Relaxed structures from a DFT study of an O vacancy near the interface of amorphous Al2O3 on ZnO(11-20)

They can include metastable forms and reference structures, such as a clean host or a free molecule. Learned potentials proposed many of the starting structures, and made any amorphous part.

A reaction's end (Al50H2O138Zn64), relaxed in HSE06:
254
Lattice="11.2082 0 0 0 10.4233 0 0 0 24.4161" pbc="T T T"
Zn 7.529 2.717 0.247
O 3.951 7.177 0.496
O 9.685 1.755 0.582
Zn 3.844 5.172 0.604
O 7.564 10.054 0.567
Zn 9.56 10.221 0.574
O 1.872 4.643 0.744
O 7.564 4.612 0.728
O 3.788 2.098 0.833
Zn 1.867 2.639 0.78
O 9.485 7.296 0.817
Zn 2.002 7.932 0.755
Zn 7.644 7.927 0.765
O 2.011 9.829 0.82
Zn 3.756 0.087 0.912
Zn 9.322 5.258 0.91
O 6.728 2.098 2.209
Zn 4.841 7.83 2.233
Zn 6.74 0.145 2.278
Zn 10.357 2.546 2.256
O 4.736 4.667 2.284
Zn 6.649 5.215 2.271
O 6.695 7.221 2.313
O 4.882 9.82 2.331
O 10.393 9.797 2.334
Zn 1.046 0.004 2.356
O 1.052 1.995 2.389
Zn 4.885 2.697 2.389
O 10.413 4.549 2.367
O 1.139 7.202 2.424
Zn 10.496 7.841 2.401
Zn 1.044 5.247 2.463
O 9.495 1.99 3.937
Zn 7.631 2.649 3.863
O 7.603 4.621 3.938
O 3.93 7.221 3.89
Zn 7.651 7.836 3.894
O 7.628 9.826 3.893
Zn 3.921 0.011 3.961
Zn 9.503 0.011 3.962
O 3.919 1.997 3.957
Zn 2.035 2.595 3.99
O 2.026 4.578 4.008
Zn 3.881 5.237 3.957
Zn 9.476 5.201 3.999
O 9.522 7.19 3.992
Zn 2.067 7.86 4.011
O 2.045 9.831 3.988
Zn 6.729 0.053 5.524
O 6.733 2.025 5.541
O 6.742 7.174 5.514
Zn 4.825 7.796 5.53
O 1.112 1.978 5.618
Zn 4.847 2.611 5.587
Zn 10.448 2.602 5.555
O 4.821 4.596 5.568
O 10.439 4.583 5.603
Zn 1.109 5.193 5.646
Zn 6.703 5.193 5.577
O 1.167 7.178 5.631
Zn 10.526 7.812 5.57
O 4.859 9.803 5.567
O 10.457 9.794 5.58
Zn 1.124 10.422 5.615
Zn 7.855 7.872 6.952
O 7.723 9.818 7.131
Zn 9.58 0.028 7.233
O 3.94 1.954 7.206
O 9.529 1.999 7.199
Zn 2.063 2.574 7.246
Zn 7.652 2.644 7.189
O 2.05 4.554 7.249
O 7.607 4.638 7.237
Zn 3.921 5.183 7.228
O 9.589 7.144 7.193
O 3.954 7.157 7.235
O 2.059 9.767 7.221
Zn 3.928 10.39 7.224
Zn 9.512 5.147 7.255
Zn 2.087 7.782 7.28
H 5.91 8.08 7.271
H 5.896 8.827 7.276
O 6.757 1.908 8.785
Zn 10.477 2.535 8.846
Zn 4.911 2.6 8.81
O 4.882 4.578 8.841
Zn 10.471 7.764 8.849
O 4.869 9.72 8.837
O 10.463 9.741 8.848
Zn 1.117 10.382 8.848
Zn 6.753 10.373 8.807
O 1.148 1.941 8.876
O 10.459 4.514 8.858
Zn 1.118 5.14 8.892
Zn 6.707 5.442 8.861
O 1.127 7.128 8.885
Zn 4.951 7.684 8.951
Zn 7.534 7.594 10.225
O 7.645 4.491 10.327
O 7.68 9.585 10.331
O 9.566 1.807 10.445
O 3.988 1.942 10.41
Zn 7.714 2.527 10.385
O 9.484 7.08 10.398
O 2.039 9.719 10.426
Zn 3.896 10.377 10.411
Zn 2.113 2.535 10.508
O 2.035 4.527 10.514
Zn 3.911 5.119 10.47
Zn 9.514 5.085 10.506
O 3.911 7.105 10.486
Zn 2.059 7.755 10.497
Zn 9.54 10.224 10.551
O 6.79 1.795 12.036
Zn 10.609 2.354 12.022
Zn 6.792 5.083 12.019
O 4.914 9.721 11.962
Zn 6.812 10.172 12.032
Zn 4.886 2.474 12.096
O 10.506 4.334 12.081
O 4.883 4.494 12.115
Zn 10.399 7.605 12.069
Zn 4.864 7.725 12.116
O 1.288 1.78 12.155
Zn 1.136 5.085 12.244
O 1.174 7.153 12.246
O 10.494 9.585 12.21
Zn 1.173 10.23 12.168
O 6.689 7.04 12.292
O 7.999 4.095 13.125
O 9.2 6.487 13.21
O 8.047 9.251 13.203
O 2.643 9.395 13.223
O 9.292 1.516 13.427
O 3.711 1.589 13.388
Al 7.742 2.417 13.427
O 2.447 4.158 13.412
O 3.712 6.761 13.425
Al 4.13 10.306 13.537
Al 9.638 4.801 13.647
Al 3.984 5.01 13.616
Al 7.832 7.545 13.584
Al 2.256 7.744 13.587
Al 2.163 2.383 13.766
Al 9.567 9.93 13.912
O 0.557 2.857 14.374
O 0.198 5.531 14.351
O 5.485 9.966 14.521
O 11.077 0.25 14.614
O 6.769 1.984 14.821
O 9.92 8.327 14.835
Al 10.376 1.937 14.853
O 4.902 4.2 14.868
O 9.504 3.696 15.083
Al 11.12 7.055 15.147
O 1.335 8.107 15.096
Al 1.272 4.334 15.298
O 7.51 7.317 15.341
Al 6.769 0.254 15.393
O 8.536 10.378 15.526
O 2.399 0.36 15.731
O 2.731 5.534 15.713
Al 0.967 9.844 15.712
O 2.501 2.974 15.788
Al 6.139 3.209 15.953
Al 3.766 4.139 16.269
O 6.849 4.846 16.257
O 4.968 7.69 16.339
Al 8.961 7.802 16.276
Al 6.302 6.518 16.432
O 10.12 1.818 16.613
O 10.284 6.651 16.641
Al 9.962 3.574 16.782
Al 3.145 1.5 16.86
O 4.637 2.678 16.947
O 0.348 4.367 16.873
Al 3.433 6.731 16.982
O 6.331 0.066 17.083
Al 9.438 0.185 17.088
O 11.073 9.732 17.212
O 7.26 2.741 17.353
O 4.529 5.359 17.48
Al 5.013 9.12 17.614
O 1.717 6.81 17.725
O 8.695 8.785 17.689
O 3.925 0.063 17.845
Al 7.409 4.563 17.913
Al 0.172 5.906 17.975
O 7.19 6.567 18.008
O 9.176 4.423 18.145
Al 7.019 1.257 18.228
O 2.144 1.606 18.447
O 3.851 7.9 18.399
O 8.669 0.734 18.625
O 2.764 4.157 18.89
Al 7.571 8.075 18.869
Al 11.087 9.038 18.862
Al 4.493 4.477 19.034
Al 1.314 3.055 19.117
O 10.683 7.315 19.124
Al 2.337 7.657 19.137
O 6.124 9.084 19.14
Al 2.823 0.138 19.185
O 6.25 4.162 19.233
O 1.617 9.251 19.304
O 10.859 2.391 19.371
O 0.371 4.754 19.399
Al 9.958 3.951 19.734
O 6.283 1.47 19.915
Al 9.678 1.268 20.082
O 10.381 9.957 20.203
O 8.638 2.778 20.311
Al 5.716 10.251 20.427
Al 6.964 3.128 20.508
O 2.178 6.648 20.484
O 8.146 7.724 20.492
Al 9.795 6.958 20.633
O 3.913 10.309 20.644
Al 2.327 4.814 20.671
O 4.189 4.73 20.78
O 1.754 3.056 20.887
O 9.461 5.233 20.894
O 6.873 4.37 21.8
O 11.027 7.61 21.765
O 6.637 9.653 21.816
O 1.385 0.172 22.029
O 10.143 1.194 21.974
Al 10.879 9.957 21.957
Al 5.285 5.077 22.093
O 5.457 6.836 22.134
Al 1.605 7.103 22.132
Al 7.097 7.782 22.093
Al 1.649 1.973 22.207
Al 3.142 10.119 22.321
O 1.844 5.288 22.367
Al 8.643 4.945 22.484
O 2.935 8.282 22.52
O 3.305 1.58 22.713
O 8.467 6.785 22.78
O 8.792 3.318 23.115
Al 10.127 2.286 23.37
Al 4.579 7.928 23.384
O 10.175 9.228 23.426
O 0.684 2.759 23.505
O 4.635 4.17 23.494
Al 10.233 7.365 23.53
O 6.127 1.574 23.628
O 10.317 5.332 23.582
O 4.518 9.815 23.556
Al 6.363 10.164 23.581
Al 4.559 2.396 23.66
Al 0.857 5.116 23.77
O 6.387 8.256 23.778
O 0.884 7.006 23.904

A reaction's end (Al50H2O138Zn64), relaxed in HSE06:
254
Lattice="11.2082 0 0 0 10.4233 0 0 0 24.4161" pbc="T T T"
Zn 7.517 2.722 0.242
O 3.933 7.179 0.486
O 9.675 1.758 0.577
Zn 3.829 5.176 0.598
O 7.55 10.061 0.562
Zn 9.544 10.224 0.573
O 1.857 4.645 0.74
O 7.553 4.616 0.722
O 3.772 2.102 0.825
Zn 1.852 2.641 0.776
O 9.473 7.302 0.815
Zn 1.987 7.934 0.758
Zn 7.63 7.931 0.763
O 1.991 9.832 0.812
Zn 3.736 0.091 0.903
Zn 9.308 5.267 0.912
O 6.705 2.106 2.197
Zn 4.812 7.831 2.235
Zn 1.024 0.005 2.348
Zn 6.713 0.153 2.266
Zn 10.339 2.548 2.254
O 4.714 4.67 2.28
Zn 6.628 5.219 2.264
O 6.665 7.221 2.29
O 4.858 9.823 2.322
O 10.371 9.801 2.332
O 1.033 1.997 2.382
Zn 4.861 2.702 2.384
O 10.394 4.55 2.367
O 1.113 7.204 2.415
Zn 10.473 7.845 2.409
Zn 1.025 5.251 2.456
Zn 3.889 0.002 3.947
O 3.891 1.992 3.944
O 9.469 1.995 3.932
Zn 7.604 2.65 3.855
O 7.573 4.619 3.936
Zn 3.855 5.257 3.948
O 3.881 7.235 3.878
Zn 7.615 7.849 3.876
O 7.598 9.837 3.875
Zn 9.469 0.016 3.953
Zn 2.01 2.599 3.985
O 2.001 4.582 4.006
Zn 9.444 5.201 3.991
O 9.476 7.185 3.975
Zn 2.017 7.857 4.019
O 2.011 9.831 3.986
O 6.675 7.189 5.449
Zn 6.691 0.036 5.514
O 6.705 2.016 5.527
Zn 4.815 7.813 5.529
Zn 1.068 0 5.598
O 1.075 1.981 5.607
Zn 4.827 2.617 5.562
Zn 10.41 2.6 5.556
O 4.801 4.597 5.551
O 10.394 4.583 5.606
Zn 1.063 5.197 5.631
Zn 6.675 5.218 5.569
O 1.049 7.18 5.609
Zn 10.391 7.808 5.597
O 4.831 9.797 5.554
O 10.408 9.791 5.575
Zn 7.592 7.854 7.049
O 3.829 7.16 7.121
O 7.653 9.818 7.113
O 3.906 1.966 7.178
O 9.509 1.969 7.202
Zn 2.029 2.576 7.229
Zn 7.633 2.59 7.171
O 2.018 4.555 7.23
O 7.582 4.601 7.229
Zn 3.885 5.183 7.191
O 9.425 7.167 7.218
Zn 1.978 7.796 7.229
O 2.013 9.777 7.204
Zn 3.883 10.409 7.164
Zn 9.518 10.408 7.229
Zn 9.477 5.172 7.251
H 6.356 7.457 8.071
Zn 4.809 7.803 8.704
O 6.743 1.871 8.79
Zn 4.886 2.546 8.785
Zn 10.466 2.519 8.831
O 4.848 4.543 8.801
O 10.447 4.505 8.839
Zn 10.421 7.743 8.824
O 10.438 9.718 8.84
O 4.829 9.766 8.769
Zn 6.727 10.305 8.785
Zn 1.091 10.377 8.843
O 1.142 1.938 8.877
Zn 1.106 5.138 8.877
Zn 6.72 5.126 8.908
O 1.092 7.126 8.871
H 6.625 6.535 9.971
O 3.988 1.929 10.408
Zn 7.739 2.4 10.395
O 7.725 4.342 10.386
Zn 3.928 5.145 10.437
O 9.557 7.042 10.45
O 3.977 7.137 10.366
O 7.67 9.556 10.358
O 2.037 9.703 10.41
Zn 3.892 10.366 10.388
O 9.607 1.758 10.451
Zn 2.119 2.541 10.497
O 2.053 4.539 10.494
Zn 9.551 5.036 10.519
Zn 2.086 7.738 10.456
Zn 7.682 7.615 10.626
Zn 9.556 10.189 10.559
O 4.921 9.697 11.927
Zn 10.632 2.334 12.027
Zn 6.833 5.066 12.021
O 6.803 1.77 12.067
Zn 4.9 2.471 12.079
O 10.54 4.315 12.101
O 4.914 4.494 12.078
Zn 10.471 7.584 12.109
Zn 4.891 7.696 12.054
Zn 6.809 10.165 12.094
O 1.314 1.774 12.153
Zn 1.169 5.07 12.242
O 1.225 7.137 12.232
O 10.525 9.569 12.22
Zn 1.201 10.223 12.16
O 6.697 7.014 12.448
O 8.024 4.095 13.161
O 9.238 6.481 13.241
O 8.092 9.223 13.198
O 2.669 9.389 13.223
O 9.314 1.511 13.437
O 3.739 1.579 13.382
Al 7.765 2.415 13.441
O 2.488 4.147 13.393
O 3.738 6.75 13.383
Al 4.161 10.295 13.51
Al 4.024 5.002 13.586
Al 2.289 7.736 13.581
Al 9.67 4.789 13.664
Al 7.881 7.537 13.677
Al 2.193 2.38 13.761
Al 9.597 9.924 13.92
O 0.588 2.853 14.377
O 0.229 5.524 14.363
O 5.551 9.974 14.459
O 11.101 0.246 14.62
O 6.797 1.989 14.837
Al 10.405 1.935 14.861
O 4.929 4.207 14.857
O 9.935 8.318 14.856
O 9.54 3.688 15.101
O 1.358 8.103 15.088
Al 11.146 7.047 15.159
Al 1.292 4.327 15.316
Al 6.794 0.259 15.396
O 7.54 7.325 15.412
O 8.556 10.372 15.532
O 2.424 0.358 15.736
O 2.746 5.538 15.716
Al 0.993 9.841 15.716
O 2.531 2.977 15.782
Al 6.165 3.217 15.959
Al 3.793 4.148 16.258
O 6.867 4.853 16.272
O 4.98 7.703 16.342
Al 9 7.8 16.32
Al 6.306 6.518 16.468
O 10.149 1.809 16.621
O 10.317 6.641 16.656
Al 9.984 3.563 16.803
Al 3.165 1.507 16.861
O 4.66 2.688 16.944
O 0.375 4.352 16.896
Al 3.443 6.737 16.985
O 6.339 0.068 17.077
Al 9.457 0.186 17.095
O 11.089 9.722 17.209
O 7.282 2.743 17.36
O 4.552 5.372 17.476
Al 5.023 9.125 17.622
O 1.732 6.814 17.729
O 8.724 8.787 17.723
O 3.942 0.073 17.852
Al 7.427 4.563 17.928
Al 0.194 5.904 17.992
O 7.195 6.567 18.041
Al 7.027 1.259 18.231
O 9.196 4.428 18.154
O 2.153 1.61 18.437
O 3.864 7.905 18.403
O 8.678 0.74 18.624
O 2.773 4.163 18.874
Al 7.578 8.081 18.886
Al 11.093 9.036 18.864
Al 4.5 4.483 19.032
Al 1.323 3.059 19.108
O 10.695 7.311 19.132
Al 2.349 7.666 19.142
O 6.134 9.095 19.141
Al 2.828 0.146 19.185
O 6.254 4.16 19.235
O 1.625 9.257 19.299
O 10.865 2.398 19.367
O 0.388 4.759 19.42
Al 9.968 3.956 19.747
O 6.29 1.474 19.915
Al 9.684 1.272 20.083
O 10.387 9.961 20.198
O 8.644 2.783 20.31
Al 5.717 10.259 20.431
Al 6.969 3.13 20.515
O 2.18 6.655 20.484
O 8.153 7.735 20.505
Al 9.798 6.963 20.639
O 3.914 10.315 20.643
Al 2.319 4.819 20.663
O 4.186 4.737 20.774
O 1.766 3.053 20.876
O 9.464 5.239 20.899
O 6.87 4.377 21.8
O 11.025 7.625 21.766
O 6.635 9.659 21.816
O 1.38 0.174 22.023
O 10.139 1.194 21.968
Al 10.876 9.954 21.956
Al 5.28 5.082 22.09
O 5.452 6.841 22.13
Al 1.6 7.106 22.132
Al 7.092 7.787 22.099
Al 1.645 1.976 22.2
Al 3.136 10.123 22.318
O 1.829 5.289 22.358
Al 8.639 4.95 22.49
O 2.929 8.287 22.514
O 3.299 1.582 22.707
O 8.46 6.788 22.784
O 8.785 3.318 23.108
Al 10.119 2.286 23.366
Al 4.57 7.932 23.381
O 10.166 9.233 23.426
O 0.675 2.762 23.494
O 4.624 4.175 23.488
Al 10.226 7.372 23.534
O 6.117 1.581 23.619
O 10.306 5.335 23.583
O 4.509 9.819 23.553
Al 6.353 10.17 23.579
Al 4.549 2.401 23.655
Al 0.846 5.118 23.764
O 6.376 8.261 23.774
O 0.876 7.008 23.9
